| Compound | Case | Theory | Remark | Standard reduction potential vs. SHE [V] |
|---|---|---|---|---|
| aqueous [Cu(NH<sub>2</sub>OH)<sub>3</sub>(H<sub>2</sub>O)<sub>3</sub>]²⁺/[Cu(NH<sub>2</sub>OH)<sub>3</sub>]⁺ couple with release of 3 H<sub>2</sub>O | ligand, in any protonation state: hydroxylamine | ωB97M-V/SMD//B3LYP-D4 with 12 explicit outer waters | the method's mean absolute error on like measurements is 0.19 V; a species may have a lower form | 0.06 |
| aqueous [Cu(C<sub>8</sub>H<sub>4</sub>O<sub>4</sub>)(H<sub>2</sub>O)<sub>4</sub>]/[Cu(C<sub>8</sub>H<sub>4</sub>O<sub>4</sub>)(H<sub>2</sub>O)<sub>2</sub>]⁻ couple with release of 2 H<sub>2</sub>O | ligand, in any protonation state: phthalate | PBE0-D3(BJ)/SMD//B3LYP-D4 with 12 explicit outer waters | the method's mean absolute error on like measurements is 0.19 V | 0.18 |